Simulation summary

| Formula | Case | Theory | Remark | Log10 of the rate constant of crossing the barrier in s⁻¹ (from the adsorbed state, 25 °C) | Log10 of the rate constant of crossing the barrier in s⁻¹ (from the adsorbed state, 250 °C) | Log10 of the rate constant of crossing the barrier in s⁻¹ (from the adsorbed state, 600 °C) |
|---|---|---|---|---|---|---|
| α-quartz SiO2(0001) with 9.7 OH per nm², all in geminal Si(OH)2 pairs | etch step (*O)2Si(OH)2 + HF(g) + HF(g) → (*O)2SiF(OH) + HF(g) + H2O(g) (HF replacing OH, with a second HF as the proton's relay), periodic surface cell, 1.44 nm² in area | transition-state theory on ωB97M-V//r2SCAN+rVV10 with a CCSD(T) cluster correction | r2SCAN+rVV10 missed its lab check on barriers | -3.8 | 2.9 | 6.4 |